Calculated properties

DFT (r2SCAN) predicts that an O vacancy with added NH near the a-HfO2/a-In2O3 interface (1.0 Å from interface 1 on the amorphous HfO2 side) (remark: one site in one model; a lower structure may be missing; not checked against measurements) has a binding energy relative to an isolated NH radical (positive if bound) with the Fermi level at the conduction band minimum of amorphous In2O3 of 3.29 eV.